Task: estimate the DFT-PBE result for a (11-20) slab of trigonal ordered Si0.5Ge0.5 (space group P3m1) (7.9 Å film with H-terminated surfaces).
Answer: distance between the slab's top and bottom atomic planes, not counting H 6.033 Å and closest contact distance among atoms other than hydrogen 2.355 Å

Q: What does DFT-PBE give for a (001) slab of open-framework Si (Si24) (19.1 Å film with H-terminated surfaces)?
A: The distance between the slab's top and bottom atomic planes, not counting H is 16.71 Å and the closest contact distance among atoms other than hydrogen is 2.349 Å.

Q: What does DFT (r2SCAN) give for a (11-20) slab of 2H-SiC (4.6 Å film with H-terminated surfaces)?
A: The distance between the slab's top and bottom atomic planes, not counting H is 3.037 Å and the closest contact distance among atoms other than hydrogen is 1.865 Å.

Q: What does DFT-PBEsol give for a (11-20) slab of R8 Sn (18.3 Å film with H-terminated surfaces)?
A: The distance between the slab's top and bottom atomic planes, not counting H is 16.90 Å and the closest contact distance among atoms other than hydrogen is 2.810 Å.

Q: What does DFT-PBE give for a (0001) slab of rhombohedral ordered Sn0.5Ge0.5 (space group R-3m) (7.2 Å film with H-terminated surfaces)?
A: The distance between the slab's top and bottom atomic planes, not counting H is 4.173 Å and the closest contact distance among atoms other than hydrogen is 2.478 Å.

Task: estimate the DFT-PBEsol result for a (11-20) slab of lonsdaleite Ge (10.0 Å film with H-terminated surfaces).
Answer: distance between the slab's top and bottom atomic planes, not counting H 7.924 Å and closest contact distance among atoms other than hydrogen 2.437 Å

Task: estimate the DFT-PBEsol result for a (111) slab of cubic C (space group Fd-3m) (8.2 Å film with H-terminated surfaces).
Answer: distance between the slab's top and bottom atomic planes, not counting H 6.627 Å and closest contact distance among atoms other than hydrogen 1.530 Å